Calculated properties

[CCSD(T)//ωB97X-D3(BJ)] the gas-phase ion-pair formation e⁻ + V(NH2)4 → V(NH2)3⁺ + NH2⁻ + e⁻ (remark: not checked against measurements; some of this molecule's thresholds have a large triples correction): 0 K thermochemical limit for the reaction = 9.52 eV
[r2SCAN-D4//ωB97X-D3(BJ)] dissociative attachment of a free electron to an isolated BiS molecule producing Bi and S⁻ (remark: not checked against measurements): 0 K thermochemical limit for the reaction = 1.25 eV
[PBE0-D3(BJ)//ωB97X-D3(BJ)] gas-phase dissociative electron attachment e⁻ + GaMe2Ph → GaMePh + CH3⁻ (remark: not checked against measurements): 0 K thermochemical limit for the reaction = 3.25 eV
[r2SCAN-D4//ωB97X-D3(BJ)] gas-phase DEA channel W(CO)₅(OH₂) + e⁻ → W(CO)₅⁻ + H₂O (remark: not checked against measurements): 0 K thermochemical limit for the reaction = -1.43 eV
[PBE0-D3(BJ)//ωB97X-D3(BJ)] gas-phase dissociative ionization e⁻ + Hf(OMe)4(NHMe2) → Hf(OMe)3(NHMe2)⁺ + OCH3 + 2 e⁻ (remark: not checked against measurements): 0 K thermochemical limit for the reaction = 8.86 eV
[r2SCAN-D4//ωB97X-D3(BJ)] F⁻ formation from gaseous MoFCl₄ by electron-induced ion-pair dissociation, leaving MoCl₄⁺ (remark: not checked against measurements): 0 K thermochemical limit for the reaction = 8.91 eV
[B2GP-PLYP-D3(BJ)//ωB97X-D3(BJ)] the gas-phase dissociative ionization e⁻ + GaH(PH3) → Ga(PH3)⁺ + H + 2 e⁻ (remark: not checked against measurements): 0 K thermochemical limit for the reaction = 8.01 eV
[PBE0-D3(BJ)//ωB97X-D3(BJ)] gas-phase dissociative ionization e⁻ + ZnEt(CF3) → Zn(CF3) + C2H5⁺ + 2 e⁻ (remark: not checked against measurements): 0 K thermochemical limit for the reaction = 10.92 eV
[PBE0-D3(BJ)//ωB97X-D3(BJ)] gas-phase dissociative electron attachment e⁻ + GaMe(nPr) → GaMe + nPr⁻ (remark: not checked against measurements): 0 K thermochemical limit for the reaction = 1.43 eV
[r2SCAN-D4//ωB97X-D3(BJ)] gas-phase DEA channel W(CO)₃(PH₃) + e⁻ → W(CO)₂(PH₃)⁻ + CO (remark: not checked against measurements): 0 K thermochemical limit for the reaction = 1.06 eV
[ωB97M-V//ωB97X-D3(BJ)] gas-phase dissociative electron attachment e⁻ + HfMeCl → HfMe⁻ + Cl (remark: not checked against measurements): 0 K thermochemical limit for the reaction = 5.20 eV
[r2SCAN-D4//ωB97X-D3(BJ)] gas-phase dissociative ionization e⁻ + Si(iPr)Cl3 → SiCl3⁺ + iPr + 2 e⁻ (remark: not checked against measurements): 0 K thermochemical limit for the reaction = 11.31 eV
[ωB97M-V//ωB97X-D3(BJ)] gas-phase ion-pair formation e⁻ + MoOCl(NMe2) → MoOCl⁻ + NMe2⁺ + e⁻ (remark: not checked against measurements; a ground state's spin is unsure; the ion is taken intact, though it has a lower isomer): 0 K thermochemical limit for the reaction = 10.60 eV
[PBE0-D3(BJ)//ωB97X-D3(BJ)] gas-phase ion-pair formation e⁻ + Si(OMe)3(OiPr) → Si(OMe)3⁻ + OiPr⁺ (rearranged) + e⁻ (remark: not checked against measurements): 0 K thermochemical limit for the reaction = 9.47 eV
[CCSD(T)//ωB97X-D3(BJ)] gas-phase dissociative electron attachment e⁻ + BCpCl2 → BCpCl⁻ + Cl (remark: not checked against measurements): 0 K thermochemical limit for the reaction = 3.33 eV
[r2SCAN-D4//ωB97X-D3(BJ)] the gas-phase dissociative electron attachment e⁻ + AsF2Br → AsFBr + F⁻ (remark: not checked against measurements): 0 K thermochemical limit for the reaction = 1.39 eV